orthorhombic Mn5Ni (Amm2) by r²SCAN -> heat of formation -0.1 eV/atom
rhombohedral ordered Hg0.2Zn0.8S (R3m) by r2SCAN+rVV10 -> splitting between the top two valence bands at the VBM 0.00 eV, minimum energy spacing between the highest and second-highest valence bands near the band edge 0.00 eV, depth of the highest opposite-spin valence state below the valence band maximum 0.00 eV